First-principles data

Formula; Symmetry; Case; Theory; Remark; Result
AlInB4N6; Cm; -; PBE+D3(BJ); -; calculated band gap Eg 0.0 eV
CdAsP; I212121; -; r2SCAN meta-GGA; -; "density 5.061 g/cc; mean nearest-neighbor separation 2.426 Å; cell parameter a 4.600 Å; b-axis lattice constant 7.623 Å; lattice constant c 8.172 Å; mean As–neighbor distance (4 nearest neighbors) 2.534 Å"
platinum ditelluride (PtTe2); -; P on the Te site in a sheet, 7.14% P substitution; DFT (PBE); doubtful: the moment doesn't fit the electron count, so bands are partly filled on this k-mesh; "M_tot per cell 0.500 Bohr magnetons; maximum local spin moment 0.065 Bohr magnetons"
delta′-niobium(III) nitride(10-10) surface; -; 10.2 Å thin film; DFT (PBE); doubtful: it includes the strain energy of another functional's geometry; surface energy per unit area 2.1 J/m^2
SiO2; C2; neutral O vacancy (site 3 of 5), 24-atom cell, O-rich; r2SCAN meta-GGA; doubtful: it includes the strain energy of another functional's geometry; formation energy E_f 5.9 eV
trigonal Hf2Zr3NbN6; P3m1; Ta on the Zr site (site 3 of 3), 11.1% Ta substitution; DFT (PBEsol); -; electronic DOS in a window of about ±0.4 eV centered on the Fermi energy 0.282 states/eV per atom
orthorhombic TaW; Cmmm; neutral Ta antisite on the W site, periodic cell with 32 atoms; DFT (PBE); -; electronic DOS in a window of about ±0.4 eV centered on the Fermi energy 0.761 states/eV per atom
cubic TiNbCo4; F-43m; W on the Nb site, 1 out of 4; WC; doubtful: it includes the strain energy of another functional's geometry; energy of substitution 0.6 eV